Crystal  Space group  Theory  Heat of formation [eV atom⁻¹]
V3CN2  Ima2  SevenNet-0 (machine-learned potential)  -0.6